Relaxed structures from a DFT study of an ordered monolayer of the thiol C8H18S (R-SH → RS* + ½ H2, R = octyl) on bare Nb(110)

They can include metastable forms, forms that only their symmetry keeps from distorting, and reference structures, such as a clean host or a free molecule. Many lattices were held, and may come from another functional. Learned potentials proposed many of the starting structures, and made any amorphous part.

A slab (16 C, 34 H, 20 Nb and 2 S atoms), relaxed in rev-vdW-DF2 with the first 10 atoms held:
72
Lattice="2.8527 8.0686 0 -3.8036 2.6895 0 0 0 36" pbc="T T F"
Nb -1.902 1.345 1
Nb -2.853 4.034 1
Nb 0 4.034 1
Nb -0.951 6.724 1
Nb 1.902 6.724 1
Nb 0 0 3.329
Nb -0.951 2.69 3.329
Nb -1.902 5.379 3.329
Nb 0.951 5.379 3.329
Nb 0 8.069 3.329
Nb 0.003 4.027 5.627
Nb -2.821 4.069 5.584
Nb 1.897 6.73 5.644
Nb 0.921 9.379 5.604
Nb -0.942 6.733 5.7
Nb -1.017 2.615 7.861
Nb -3.748 2.776 7.863
Nb -1.89 5.348 7.963
Nb 0.953 5.359 7.997
Nb -0.019 8.118 8.085
S 1.769 6.963 9.643
S 0.19 3.707 9.696
H -2.525 4.713 11.027
C 0.791 2.973 11.308
C 2.246 6.637 11.413
H -1.002 8.376 11.368
H -2.254 6.352 11.713
H -0.853 10.131 11.686
H -1.139 2.138 11.761
H 0.274 5.921 11.921
C -0.365 2.747 12.27
C 1.068 6.55 12.37
H -0.838 3.717 12.515
H 0.634 7.556 12.518
H -3.318 3.739 13.316
H -1.885 7.642 13.55
C 0.082 2.051 13.56
C 1.499 5.962 13.717
H 0.923 2.615 14.011
H -1.477 9.258 14.135
H -1.881 1.348 14.153
H -0.478 5.31 14.314
C -1.036 1.914 14.595
C 0.374 5.871 14.748
H -1.434 2.919 14.837
H -0.008 6.885 14.972
H -0.202 0.215 15.647
H 1.195 4.177 15.813
C -0.579 1.229 15.883
C 0.821 5.193 16.044
H 0.285 1.784 16.3
H 1.686 5.746 16.462
H 0.319 8.635 16.541
H -1.136 4.533 16.695
C 1.183 9.195 16.951
C -0.274 5.098 17.105
H -2.047 2.139 17.189
H -0.656 6.111 17.334
H 2.059 7.514 17.987
H 0.595 3.423 18.155
C 1.661 8.516 18.235
C 0.2 4.428 18.396
H -0.339 1.019 18.648
H 1.054 5 18.806
H -0.285 7.803 18.916
H -1.751 3.73 19.077
C 0.571 8.385 19.297
C -0.892 4.309 19.457
H 0.191 9.374 19.603
H -1.268 5.302 19.756
H 0.944 7.877 20.2
H -0.524 3.804 20.363

A slab (16 C, 34 H, 20 Nb and 2 S atoms), relaxed in rev-vdW-DF2 with the first 10 atoms held:
72
Lattice="-6.6563 2.6895 0 -0.9509 -5.3791 0 0 0 36" pbc="T T F"
Nb -2.853 -4.034 1
Nb -6.656 -1.345 1
Nb -3.804 -1.345 1
Nb -0.951 -1.345 1
Nb -4.755 1.345 1
Nb -4.755 -2.69 3.329
Nb -1.902 -2.69 3.329
Nb -5.705 0 3.329
Nb -2.853 0 3.329
Nb 0 0 3.329
Nb -3.814 -1.363 5.643
Nb -0.962 -1.361 5.602
Nb -4.734 1.387 5.617
Nb -2.851 -4.034 5.687
Nb -6.667 -1.335 5.66
Nb -2.88 -0.11 7.916
Nb -5.629 0.17 7.865
Nb -0.095 -0.103 7.955
Nb -1.846 -2.706 8.075
Nb -4.815 -2.573 8.115
S -6.59 -1.254 9.567
S -3.405 -3.856 9.682
H -2.471 -0.995 11.397
C -6.64 -0.821 11.381
C -3.637 -4.226 11.481
H -6.153 0.166 11.45
H -1.052 -3.387 11.619
H -3.781 1.127 11.606
H -0.979 -0.153 11.829
H -6.322 -2.874 11.903
H -3.247 -3.355 12.036
H -4.88 -1.858 12.032
C -2.073 -0.145 11.986
C -5.966 -1.878 12.232
C -2.412 -0.282 13.475
H -3.513 -0.335 13.589
H -2.115 -2.417 13.745
C -6.233 -1.733 13.732
H -7.325 -1.718 13.909
H -2.11 0.647 13.999
H -0.68 -1.439 14.082
H -5.854 -0.759 14.098
H -4.99 1.541 14.114
C -1.781 -1.466 14.203
H -4.507 -2.854 14.415
C -5.607 -2.871 14.54
C -2.142 -1.454 15.689
H -3.244 -1.453 15.793
C -5.956 -2.833 16.025
H -1.906 -3.571 16.066
H -7.057 -2.83 16.14
H -1.805 -0.496 16.131
H -7.116 0.076 16.406
H -4.757 0.425 16.369
C -1.563 -2.61 16.497
H -5.607 -1.877 16.464
H -4.268 -3.997 16.724
C -4.419 1.38 16.819
C -1.956 -2.548 17.973
H -3.058 -2.539 18.053
C -4.808 1.407 18.297
H -1.722 -4.67 18.405
H -1.619 -1.583 18.395
H -5.91 1.398 18.378
H -5.434 -3.014 18.742
H -4.529 -0.722 18.669
C -1.386 -3.696 18.798
H -6.942 -1.005 18.779
C -4.221 0.247 19.094
H -3.12 0.275 19.086
H -1.703 -3.632 19.85
H -4.549 0.272 20.144

A slab (16 C, 34 H, 20 Nb and 2 S atoms), relaxed in rev-vdW-DF2 with the first 10 atoms held:
72
Lattice="-6.6563 2.6895 0 -0.9509 -5.3791 0 0 0 36" pbc="T T F"
Nb -2.853 -4.034 1
Nb -6.656 -1.345 1
Nb -3.804 -1.345 1
Nb -0.951 -1.345 1
Nb -4.755 1.345 1
Nb -4.755 -2.69 3.329
Nb -1.902 -2.69 3.329
Nb -5.705 0 3.329
Nb -2.853 0 3.329
Nb 0 0 3.329
Nb -6.665 -1.367 5.648
Nb -0.938 -1.365 5.638
Nb -3.791 -1.315 5.612
Nb -4.741 1.346 5.65
Nb -2.855 -4.052 5.661
Nb -1.916 -2.675 7.902
Nb -4.662 -2.601 7.875
Nb -2.82 -0.058 7.991
Nb -0.061 -0.102 7.978
Nb -5.749 -0.042 8.047
S -4.315 1.172 9.628
S -7.237 -1.093 9.791
H -2.503 -2.815 10.948
C -1.506 -3.141 11.293
C -4.561 1.312 11.454
H -0.945 -2.255 11.636
H -5.556 1.774 11.55
H -5.088 -0.77 11.668
H -4.759 -3.344 11.811
H -1.135 0.261 11.884
H -3.454 -0.382 12.237
C -4.495 -0.009 12.209
C -1.567 -4.247 12.332
H -7.193 -1.89 12.552
H -3.288 -3.557 13.476
C -5.046 0.181 13.629
H -6.1 0.517 13.557
C -2.242 -3.873 13.652
H -5.499 -1.902 14.03
H -1.729 -3.002 14.104
H -4.504 1.009 14.126
H -1.777 -0.537 14.159
C -4.981 -1.056 14.524
H -3.928 -1.373 14.648
C -1.259 0.326 14.625
H -0.208 0.004 14.763
H -6.66 -0.483 15.761
C -5.609 -0.803 15.897
H -2.931 0.922 15.866
C -1.878 0.606 15.992
H -6.084 -2.863 16.368
H -5.095 0.052 16.377
H -2.309 -3.915 16.462
H -2.346 -1.453 16.456
C -5.566 -2.004 16.841
C -1.817 -0.601 16.928
H -4.517 -2.326 16.985
H -0.764 -0.927 17.039
H -7.245 -1.378 18.047
C -6.204 -1.717 18.201
H -3.461 0.008 18.188
C -2.418 -0.338 18.309
H -5.677 -0.87 18.678
H -5.752 1.595 18.688
H -2.923 -2.41 18.762
H -1.875 0.497 18.79
C -6.189 -2.921 19.143
C -2.384 -1.564 19.221
H -5.158 -3.234 19.373
H -1.349 -1.893 19.407
H -6.693 -2.697 20.096
H -2.853 -1.359 20.196

A slab (8 C, 17 H, 12 Nb and 1 S atoms), relaxed in rev-vdW-DF2 with the first 6 atoms held:
38
Lattice="0.9509 5.3791 0 -3.8036 2.6895 0 0 0 36" pbc="T T F"
Nb -1.902 1.345 1
Nb -2.853 4.034 1
Nb 0 4.034 1
Nb 0 0 3.329
Nb -0.951 2.689 3.329
Nb -1.902 5.379 3.329
Nb -1.874 1.385 5.636
Nb -0.03 3.991 5.636
Nb -2.856 4.034 5.695
Nb 0.875 5.272 7.908
Nb -1.832 5.479 7.914
Nb -0.964 2.69 8.124
S -2.925 4.076 9.581
C -2.797 3.877 11.425
H 0.757 4.784 11.378
H -1.812 3.409 11.594
H -1.09 0.857 11.836
H -2.781 4.895 11.851
C -0.124 0.334 11.979
H -0.182 3.584 13.446
C -3.711 2.68 13.455
H -2.743 2.152 13.565
H -3.613 3.612 14.048
H -1.038 5.04 13.967
C -0.07 4.506 14.05
H -1.06 2.352 15.525
C 0.183 4.127 15.51
H -2.657 6.274 15.582
C -0.925 3.273 16.127
H -1.889 3.816 16.062
H 0.313 5.049 16.109
H 0.305 2.345 17.643
C -0.657 2.888 17.583
H -0.965 6.482 17.615
C -1.77 2.033 18.19
H -2.732 2.573 18.187
H -0.524 3.806 18.184
H -1.547 1.753 19.231

A slab (8 C, 17 H, 12 Nb and 1 S atoms), relaxed in rev-vdW-DF2 with the first 6 atoms held:
38
Lattice="0.9509 5.3791 0 -3.8036 2.6895 0 0 0 36" pbc="T T F"
Nb -1.902 1.345 1
Nb -2.853 4.034 1
Nb 0 4.034 1
Nb 0 0 3.329
Nb -0.951 2.689 3.329
Nb -1.902 5.379 3.329
Nb -2.883 3.992 5.633
Nb 0.028 4.076 5.635
Nb -0.951 6.721 5.696
Nb -0.883 2.789 7.912
Nb -1.981 5.27 7.908
Nb -2.852 8.054 8.125
S -0.889 6.669 9.581
H -2.366 4.976 11.378
C -1.105 6.716 11.427
H -2.828 2.105 11.603
H -1.101 1.697 11.847
H -0.698 4.635 11.848
C -1.522 5.363 11.982
H -3.186 3.692 13.44
C -1.929 5.455 13.455
H -2.757 6.184 13.555
H -1.532 3.39 13.985
C -2.366 4.116 14.053
H -1.092 5.868 14.052
C -2.828 4.236 15.505
H 0.673 5.158 15.514
H 0.139 2.271 15.562
H -2.431 2.183 16.074
C -3.267 2.908 16.124
H -2.013 4.673 16.114
H -0.774 1.071 17.617
C -3.738 3.041 17.574
H -0.228 3.937 17.606
H -2.928 3.487 18.181
C 0.587 4.399 18.188
H -2.38 6.371 18.206
H 0.232 4.525 19.222

A slab (8 C, 17 H, 12 Nb and 1 S atoms), relaxed in rev-vdW-DF2 with the first 6 atoms held:
38
Lattice="0.9509 5.3791 0 -3.8036 2.6895 0 0 0 36" pbc="T T F"
Nb -1.902 1.345 1
Nb -2.853 4.034 1
Nb 0 4.034 1
Nb 0 0 3.329
Nb -0.951 2.689 3.329
Nb -1.902 5.379 3.329
Nb -2.824 4.075 5.635
Nb -0.981 6.68 5.635
Nb -0.001 4.033 5.694
Nb -1.024 2.584 7.906
Nb -3.729 2.795 7.915
Nb -1.901 5.379 8.124
S 0.007 4.021 9.581
H -0.893 6.113 11.349
C -0.204 4.073 11.427
H -1.167 3.567 11.611
H -0.152 0.568 11.815
H 0.607 3.461 11.857
C -0.203 5.497 11.96
H -2.255 2.221 13.403
C -0.613 5.548 13.434
H -1.618 5.093 13.547
H -0.578 2.035 13.932
C -1.587 1.583 14.015
H 0.07 4.916 14.036
C -2.045 1.617 15.473
H -2.718 3.676 15.474
H -2.106 6.549 15.547
H -1.05 3.462 16.016
C -2.064 3.018 16.082
H -0.435 6.343 16.078
C -2.535 3.044 17.536
H -3.556 2.618 17.595
H -3.166 5.134 17.566
H -1.895 2.373 18.138
C -2.523 4.447 18.142
H -1.505 4.871 18.138
H -2.881 4.446 19.183

A slab (16 C, 34 H, 28 Nb and 2 S atoms), relaxed in rev-vdW-DF2 with the first 14 atoms held:
80
Lattice="4.7545 10.7582 0 -3.8036 2.6895 0 0 0 36" pbc="T T F"
Nb -1.902 1.345 1
Nb -2.853 4.034 1
Nb 0 4.034 1
Nb -0.951 6.724 1
Nb 1.902 6.724 1
Nb 0.951 9.413 1
Nb 3.804 9.413 1
Nb 0 0 3.329
Nb -0.951 2.689 3.329
Nb -1.902 5.379 3.329
Nb 0.951 5.379 3.329
Nb 0 8.069 3.329
Nb 2.853 8.069 3.329
Nb 1.902 10.758 3.329
Nb -0.001 4.029 5.528
Nb 0.929 9.379 5.638
Nb 3.823 9.445 5.64
Nb -2.868 4.01 5.668
Nb -0.935 6.742 5.662
Nb 1.907 6.725 5.689
Nb 2.849 12.1 5.695
Nb -1.899 5.371 7.817
Nb -0.878 2.79 7.879
Nb 0.883 5.276 7.851
Nb 2.917 8.163 7.932
Nb 1.83 10.657 7.92
Nb 0.009 8.079 8.103
Nb 0.95 13.43 8.108
S -1.855 1.348 9.575
S 1.869 6.675 9.579
H -0.624 6.678 11.018
H 0.049 5.08 11.305
C -1.954 1.404 11.433
C 1.493 6.678 11.405
H 0.656 11.997 11.402
H 1.491 10.46 11.601
H -1.891 2.474 11.695
C 0.098 6.13 11.655
H 1.595 7.729 11.723
H -1.052 0.89 11.807
H 2.28 6.077 11.891
C 1.513 11.521 11.92
H 1.349 3.533 12.68
H -1.787 4.624 13.019
C -0.333 6.224 13.12
C -1.748 5.684 13.342
H 2.978 8.822 13.317
C 1.325 11.627 13.435
H -0.285 7.279 13.455
H -0.036 9.954 13.584
H 1.369 12.691 13.74
H 0.379 5.671 13.763
C -0.006 11.022 13.88
H 2.162 11.125 13.959
H -0.539 3.093 14.382
H 0.142 1.493 14.701
C -2.214 5.791 14.793
C 0.182 2.552 15.028
H 1.626 4.161 15.115
H 1.357 8.336 15.157
H -1.501 5.254 15.448
H 2.134 6.776 15.446
C 3.507 8.445 15.375
H 3.534 9.511 15.679
C 2.153 7.842 15.75
H 0.505 10.635 15.951
H -2.42 2.607 16.116
H 3.045 11.769 16.441
C -0.268 2.648 16.487
C -1.666 2.077 16.722
H -0.239 3.707 16.805
H -0.352 7.759 16.996
H 0.463 2.12 17.126
C 1.81 7.947 17.235
H 0.478 6.223 17.328
H 1.796 9.013 17.531
C 0.468 7.299 17.574
H -1.966 2.156 17.779
H 2.613 7.475 17.83
H 0.223 7.396 18.642

A slab (16 C, 34 H, 28 Nb and 2 S atoms), relaxed in rev-vdW-DF2 with the first 14 atoms held:
80
Lattice="-9.509 2.6895 0 -0.9509 -5.3791 0 0 0 36" pbc="T T F"
Nb -2.853 -4.034 1
Nb -9.509 -1.345 1
Nb -6.656 -1.345 1
Nb -3.804 -1.345 1
Nb -0.951 -1.345 1
Nb -7.607 1.345 1
Nb -4.754 1.345 1
Nb -7.607 -2.69 3.329
Nb -4.755 -2.69 3.329
Nb -1.902 -2.69 3.329
Nb -8.558 0 3.329
Nb -5.705 0 3.329
Nb -2.853 0 3.329
Nb 0 0 3.329
Nb -2.836 -3.997 5.623
Nb -9.533 -1.376 5.627
Nb -6.643 -1.306 5.63
Nb -4.773 1.309 5.629
Nb -3.808 -1.345 5.669
Nb -0.954 -1.343 5.682
Nb -7.606 1.345 5.669
Nb -4.835 -2.798 7.907
Nb -7.54 -2.577 7.899
Nb -8.687 -0.103 7.921
Nb -2.735 0.122 7.906
Nb -10.416 -2.683 7.957
Nb -1.952 -2.686 7.98
Nb -5.705 -0.009 8.101
S -3.863 -1.282 9.546
S -7.507 1.271 9.552
H -9.562 -1.941 10.875
H -4.552 0.863 11.22
C -4.019 -1.217 11.395
C -7.664 1.573 11.383
H -4.986 -1.709 11.593
H -0.2 -0.431 11.604
C -9.634 -2.712 11.672
H -6.653 1.872 11.7
H -3.21 -1.843 11.806
H -7.917 0.603 11.844
C -4.002 0.21 11.928
H -2.965 0.594 11.945
H -0.812 -2.864 12.407
C -9.401 -2.032 13.022
H -6.035 -2.965 13.142
H -8.358 -1.654 13.051
H -5.691 -0.07 13.238
H -1.89 -3.932 13.316
C -0.849 -3.555 13.273
C -4.649 0.3 13.314
H -9.48 -2.765 13.848
C -5.618 -3.664 13.894
H -1.463 -0.923 13.984
H -4.139 -0.382 14.02
H -4.582 -3.32 14.078
H -8.993 0.282 14.493
C -0.523 -2.789 14.555
C -1.47 -1.625 14.841
H -2.509 -2.006 14.914
H -6.857 -1.441 15.01
H -6.524 1.484 14.968
C -6.441 -3.558 15.178
H -10.045 -0.798 15.415
H -3.049 -4.369 15.603
C -6.482 -2.151 15.772
H -5.092 1.115 15.931
H -5.452 -1.82 16.013
H -0.086 -0.484 16.044
C -1.119 -0.87 16.124
C -2.077 0.281 16.43
H -3.106 -0.09 16.572
H -8.378 -2.391 16.778
H -7.809 0.078 16.87
C -7.354 -2.05 17.025
H -1.11 -1.582 16.971
H -2.737 -4.559 17.345
C -7.41 -0.638 17.607
H -6.979 -2.755 17.789
H -6.405 -0.288 17.896
H -8.051 -0.592 18.501

A slab (16 C, 34 H, 28 Nb and 2 S atoms), relaxed in rev-vdW-DF2 with the first 14 atoms held:
80
Lattice="0 8.0686 0 -6.6563 2.6895 0 0 0 36" pbc="T T F"
Nb -1.902 1.345 1
Nb -5.705 4.034 1
Nb -2.853 4.034 1
Nb 0 4.034 1
Nb -3.804 6.724 1
Nb -0.951 6.724 1
Nb -4.755 9.413 1
Nb 0 0 3.329
Nb -3.804 2.689 3.329
Nb -0.951 2.689 3.329
Nb -4.755 5.379 3.329
Nb -1.902 5.379 3.329
Nb -5.705 8.069 3.329
Nb -2.853 8.069 3.329
Nb -1.894 1.361 5.626
Nb -5.718 4 5.617
Nb -3.809 6.71 5.63
Nb -6.63 6.766 5.608
Nb -2.85 4.033 5.661
Nb -0.952 6.735 5.69
Nb -4.755 9.41 5.707
Nb -0.862 2.865 7.852
Nb -4.801 5.216 7.879
Nb -1.894 5.433 7.941
Nb -3.804 2.633 7.976
Nb -6.64 2.717 8.007
Nb -2.849 8.037 7.986
Nb -5.742 8.094 8.044
S -1.716 1.417 9.591
S -4.157 6.787 9.62
H -5.823 4.052 10.983
H -1.758 6.438 11.131
H -6.506 10.505 11.148
H -2.602 4.899 11.291
C -1.278 1.346 11.401
C -3.878 6.625 11.445
C -6.541 3.458 11.582
C -2.554 5.925 11.707
H -1.35 2.387 11.758
H -4.744 6.07 11.843
H -3.904 7.652 11.848
H -2.056 8.814 11.899
H -3.97 3.357 12.6
H -0.039 5.809 12.799
H -4.707 9.834 12.796
C -6.09 3.412 13.044
H -0.785 4.224 12.998
C -4.7 2.793 13.213
C -2.167 5.88 13.185
C -0.787 5.256 13.401
H -6.088 4.438 13.462
H -0.166 0.152 13.648
H -2.17 6.908 13.6
H -2.927 5.319 13.763
H -2.112 2.688 14.261
H -4.88 7.853 14.485
H -2.856 9.168 14.474
C -4.238 2.756 14.67
H -5.626 6.266 14.694
C -2.855 2.135 14.869
C -0.355 5.232 14.867
H -4.236 3.786 15.076
C -5.63 7.303 15.086
H -4.979 2.199 15.275
H -0.359 6.266 15.266
H -1.104 4.678 15.463
H -0.255 2.012 15.945
H -1.025 0.429 16.182
H -3.054 7.142 16.158
C -2.402 2.117 16.33
C -1.027 1.478 16.523
H -3.844 5.581 16.466
C -5.196 7.291 16.552
H -2.39 3.153 16.718
C -3.828 6.643 16.764
H -3.151 1.577 16.936
H -5.183 8.33 16.932
H -5.957 6.759 17.153
H -0.721 1.484 17.581
H -3.512 6.689 17.818
